DFT results

Formula & Symmetry & Functional & Average volume of cesium atoms by Bader partitioning [Å^3] & Average volume of silicon atoms by Bader partitioning [Å^3] & Average volume of tellurium atoms by Bader partitioning [Å^3] \\
\hline
Cs3SiTe3 & C2/m & r²SCAN+rVV10 & 41.5 & 17.1 & 54.8 \\